Computed values

## reaction TiBr4(g) + 7/2 [AlCl3]2(g) + 13/2 H2(g) → Al3Ti(s) + 4 AlBrCl2(g) + 13 HCl(g)
RPBE//rev-vdW-DF2 results
remark: this method missed its lab check, putting depositions too far uphill
electronic reaction energy: 15.05 eV
reaction free energy with each gas at 1 bar (200 °C): 10.38 eV
reaction free energy with each gas at 1 bar (300 °C): 9.44 eV
reaction free energy with each gas at 1 bar (400 °C): 8.52 eV